Formula  Symmetry  System  Theory  Remark  Result
stannic selenide  -  sheet, bilayer, parallel stacking, Se over Se  DFT (r2SCAN)  -  electron affinity 5.30 eV
gallium monotelluride  -  sheet, bilayer, one layer rotated by 180°, Te at the hollow site  HSE06@PBE  -  calculated band gap 1.36 eV
Sc2AlGaN4  No. 156  2/2 superlattice  PET-OMAD-S (machine-learned potential)  -  formation energy -1.34 eV/atom
BAlSbAs  No. 7  2/2 superlattice  PET-OMat-S (machine-learned potential)  -  bulk modulus 68 GPa
Hf2S2TeSe  No. 10  2/2 superlattice  r²SCAN+rVV10  doubtful: it includes the strain energy of another functional's geometry  formation energy -1.55 eV/atom
tungsten sulfide selenide  No. 164  2/2 superlattice  PBE+D3(BJ)  -  mean electron effective mass 0.50 m_e
GaBiSb2Se6  No. 1  1/1 superlattice  DFT (PBEsol)  doubtful: it includes the strain energy of another functional's geometry  formation energy -0.25 eV/atom
BiSbTe3  -  sheet, bilayer, 180° twist, Te above subsurface Te  PBE+D3  doubtful  electron affinity 4.32 eV
Ti2MoWSe2S2  No. 156  2/2 superlattice  DFT (PBEsol)  -  density 8.200 g/cm³; mean distance to the nearest neighbour 2.456 Å; lattice constant a 3.250 Å; lattice constant c 26.45 Å; mean distance from Mo to its 6 nearest neighbours 2.517 Å; mean distance from W to its 6 nearest neighbours 2.521 Å
zirconium disulphide  -  sheet, bilayer, 0° twist, S atop Zr  DFT (r2SCAN)  -  ionization energy 6.69 eV
TiGeSi  No. 22  -  DFT (PBE)  -  formation energy -0.47 eV/atom
lanthanum orthotantalate  No. 15  -  DFT (PBE)  doubtful  hole mass (harmonic mean over directions) 2.117 m_e